a Si dangling bond (backed by two Si and one O) near the interface of Al2O3/SiO2 on Si(001), 0.5 Å into the Si from interface 4, the lower (001) face of Si against SiO2 / HISS (remark: one site in one model; the same calculation in HSE06 failed its lab check) / E(+1/0) − E_V, with E_V of Si: 0.55 eV
fcc Cu Σ27(115)[1-10] symmetric tilt grain boundary with a solute Cl atom, solute at the Cu site with the most free volume, 1 atom per 1.00 nm² / r2SCAN (remark: this method missed its lab check) / dopant or impurity segregation energy, bulk Cu substitutional site as zero (negative if trapped): -0.53 eV
Ta (Im-3m), free-standing 2.34 nm thick (110) film, 10 atomic layers / RPBE on rescaled r2SCAN geometries (remark: this method missed its lab check on elements' work functions) / work function: 4.61 eV
Pca2₁ Hf0.25Zr0.75O2 with 3.12% Ce on the cation sites, zero stress, single Zr24Hf7CeO64 SQS, homogeneous polarization switching via Pbcm, O ions crossing the cation planes / r2SCAN+rVV10 (remark: this method missed its lab check; real films switch at far lower fields) / intrinsic E_c from the steepest slope of the path (forward): 14.2 MV/cm / ideal coercive field from the steepest point of the switching energy profile, backward: 14.1 MV/cm
polar Pca2₁ phase of Hf0.5Zr0.5O2 with 6.25 cat.% Sc and compensating vacancies on 1.56% of O sites, (001) thin film, in-plane biaxial strain +3%, one Hf15Zr15Sc2O63 quasirandom supercell, homogeneous ferroelectric switching along the Pbcm path in which O²⁻ penetrates the cation planes / r2SCAN (remark: the same calculation in r2SCAN+rVV10 missed its lab check; real films switch at far lower fields) / intrinsic E_c from the steepest slope of the path (forward): 17.2 MV/cm / ideal coercive field from the steepest point of the switching energy profile, backward: 16.8 MV/cm
wurtzite gallium(III) nitride (P63mc), Fe substitutional on Ga (Fe_Ga), charge -1, spin 2, about Cs symmetry, nucleus: Fe with 4 N at 2.03 to 2.06 Å, part of the defect and with the most spin / PBEsol on HSE06 geometries (remark: not a gapped ground state in this method) / site spin magnetisation (Voronoi-cell integration): 3.420 electrons
IGZO (P2/m), Zn–H defect pair (Zn_Ga–H_i), Ga and Zn ordered in rows, charge 0, Cs symmetry, local vibrational mode: the highest of 3, mainly a stretch of O-H / r2SCAN (remark: rough, as the stretch pulls hard on its neighbours) / harmonic vibrational frequency: 3563 cm-1 / harmonic LVM frequency ω after D-for-H substitution at the defect: 2590 cm-1 / harmonic vibrational frequency with ¹⁸O substituted for ¹⁶O at an O site 0.97 Å from the defect H atom: 3552 cm-1
amorphous indium-gallium oxide (3:1 In:Ga), In atom (bonded to 6 O at 2.07 to 2.65 Å), non-defective cell, melt-quench realization 1 / HSE06 on r2SCAN geometries (remark: such values missed their lab check, which had only other elements; a learned potential made the glass) / ¹¹⁵In nuclear quadrupole coupling constant (C_Q): -233 MHz
amorphous multicomponent oxide with In, Ga and Zn cations in a mole ratio of 2:3:1, Ga atom (neighbours O at 1.83, 1.86 and 1.89 Å; H at 1.62 Å; nearest metal Ga at 2.81 Å; 1.62 Å from the defect) at an O vacancy holding one H (charge -1; as H on metal; the missing O was bonded to 2 In, 1 Ga and 1 Zn; nearest metals In at 1.5 Å, In at 1.8 Å, In at 2.6 Å, In at 2.8 Å and Ga at 3.4 Å) / LAK on r2SCAN geometries (remark: such values missed their lab check; a learned potential made the glass; metals trap two of the electrons, and in HSE06 such forms are almost never as stable as charge +1) / ⁷¹Ga quadrupolar coupling constant C_Q: 15.4 MHz / η (EFG): 0.75
reaction 1/2 [NiCl2]2(g) + 5/6 Si3H8(g) → NiSi2(s) + 1/2 SiCl4(g) + 10/3 H2(g) / r2SCAN+rVV10//rev-vdW-DF2 (remark: this method missed its lab check, putting depositions too far uphill) / E_elec(products) − E_elec(reactants): -3.77 eV / reaction free energy ΔG(T = 200 °C, p_i = 1 bar for each gas): -4.76 eV / reaction free energy ΔG(T = 300 °C, p_i = 1 bar for each gas): -4.94 eV / reaction free energy ΔG(T = 400 °C, p_i = 1 bar for each gas): -5.12 eV
amorphous SiO2 with 4.1 OH/nm², reaction C2H5O* + H2 → EtOH + H* at a full inhibitor layer of ethanol (bound by EtOH + OH* → C2H5O* + H2O; 3.4 per nm²), surface cell area 1.45 nm² / optB88-vdW//r2SCAN+rVV10 (remark: r2SCAN+rVV10 missed its lab check on layers' densities and losses; one patch of a glass that a learned potential made; the slab has a lower form) / reaction energy to the adsorbed products, relative to the separated reactants: 0.77 eV / reaction energy between isolated reactants and isolated products: 1.37 eV / desorption energy of the gaseous by-product: 0.60 eV
reaction MoO2(acac)2(g) + 2 Si2H6(g) → Mo(s) + 2 CH3CCC(CH3)O(g) + 4 SiO(g) + 7 H2(g), acac: acetylacetonate / CCSD(T) with measured sublimation enthalpies / Δ_rH(298 K): 7.89 eV
amorphous In-Zn oxide (In:Zn = 2:1), In atom (bonded to 6 O; 3.24 Å from the defect) at an O vacancy holding one H (charge +1; as H on metal; the missing O was bonded to 3 In; nearest metals In at 2.0 Å, In at 2.1 Å, In at 2.8 Å, In at 3.3 Å and In at 3.7 Å) / LAK on r2SCAN geometries (remark: such values missed their lab check, which had only other elements; a learned potential made the glass) / ¹¹⁵In nuclear quadrupole coupling constant (C_Q): -172 MHz
niobium mononitride (P-6m2), vacancy-mediated Mo diffusion, on the Nb sublattice, in a pair with one Nb vacancy / RPBE on r2SCAN geometries (remark: not checked against measurements) / solute–vacancy binding energy (positive = attractive): 0.09 eV
perovskite-phase SrTiO3 with La occupying 1 of the Sr sites and Al occupying 1 of the Ti sites in 4 formula units, minimum-energy arrangement among those tried, (001) film, biaxial in-plane strain = +2%, P1, pseudocubic coordinates with a ≤ b, monodomain, strain clamped, T = 0 K / PBEsol (remark: the same calculation in r2SCAN+rVV10 missed its lab check; functionals disagree on how polar it is; for one orientation of the dopants; the cell is polar, so this may be a frozen ferroelectric's response; omits the quantum motion that keeps real SrTiO3 non-polar) / out-of-plane differential permittivity averaged over fields from −1 to +1 MV/cm: 55.2 / out-of-plane polarization change ΔP_⊥ under a field of 1 MV/cm applied in the stiffer sense: 4.73 μC cm⁻² / out-of-plane W_st at 1 MV/cm (stiffer field polarity): 2.35 J/cm³
P42/nmc tetragonal ZrO2, Er on 6.25% of cation sites, compensating O vacancies on 1.56% of O sites, epitaxially strained to the (001) plane of the polar phase at -2% biaxial strain, in its own lowest-energy orientation, single Zr30Er2O63 SQS / r2SCAN+rVV10 / volume per cation site: 33.04 Å3 / in-plane film stress, averaged over the two in-plane directions (tensile > 0): -6.5 GPa